First-principles data

formula & symmetry & functional & Re(ε) at 633 nm & imaginary part of the dielectric function at 633 nm \\
\hline
Hf$_6$PdSn$_2$ & P-62m & r2SCAN & -1.1 & 21 \\
Ti$_3$Ag & Pm-3n & r2SCAN & -13 & 20 \\
YPt$_3$Ga$_4$ & P4/mmm & r2SCAN & -12 & 10 \\
Ba$_3$Nb$_2$S$_7$ & I4/mmm & r2SCAN+rVV10 & 7.1 & 2.7 \\
Ba2AgGe & P21/m & r2SCAN & 2.7 & 11 \\
kappa-Co3AlC & Pm-3m & r2SCAN & 0.84 & 24 \\
LaAgZnIn & F-43m & r2SCAN & -12 & 18 \\
Sr$_2$In$_3$Sn$_3$ & Pmmm & r2SCAN & -21 & 17 \\